Within DFT-PBE, NaKCl2 (space group R-3m) (at the lattice parameters of NaAgCl2) is found to have a mean nearest-neighbour distance of 2.776 Å and a mean distance between the potassium site and the 6 closest atoms of 2.943 Å.

An ultrathin sheet of NbSSe (ε_biax = +1.5% in plane) was studied in DFT-PBE, where its mean nearest-neighbour distance equals 2.535 Å, its vertical height h between the lowest and highest atoms equals 3.199 Å, its minimum distance from Se to its nearest neighbors equals 2.634 Å and its distance from Se to its farthest first-shell neighbor equals 2.634 Å.

Within PBE+D3(BJ), AuBiSe2 (space group P3m1) (at the lattice parameters of AuBiS2) is found to have a mean nearest-neighbour distance of 2.698 Å and an average Se-site bond length (first coordination sphere) of 2.731 Å.

Within DFT (r2SCAN), an ultrathin sheet of BiAs3Se3Te3 (at the lattice parameters of BiSb3Se3Te3) is found to have a mean nearest-neighbour distance of 2.693 Å, a vertical height h between the lowest and highest atoms of 7.018 Å and a mean distance between the arsenic site and the 6 closest atoms of 2.911 Å.

PbHgSe2 (space group P-6m2) (on the lattice of PbCdSe2) was studied in PBE+D3(BJ), where its mean nearest-neighbour distance equals 2.721 Å and its mean distance between the mercury site and the 3 closest atoms equals 2.583 Å.

Within DFT-PBEsol, Sr2GaVO6 (space group Fm-3m) (at the lattice parameters of Sr2InVO6) is found to have a mean nearest-neighbour distance of 2.113 Å and a mean distance between the gallium site and the 6 closest atoms of 2.052 Å.

Within DFT-PBEsol, a sheet of W2S3Se (+1% uniaxial strain in its plane, at right angles to a shortest lattice vector, other dimensions held) is found to have a mean nearest-neighbour distance of 2.421 Å, a vertical height h between the lowest and highest atoms of 3.278 Å, a minimum distance from S to its nearest neighbors of 2.399 Å and a distance from S to its farthest first-shell neighbor of 2.409 Å.

Within DFT-PBEsol, an ultrathin sheet of VOCl (ε_biax = +1.2% in plane) is found to have a mean nearest-neighbour distance of 2.094 Å, a vertical height h between the lowest and highest atoms of 4.899 Å, a minimum distance from Cl to its nearest neighbors of 2.347 Å and a distance from Cl to its farthest first-shell neighbor of 2.347 Å.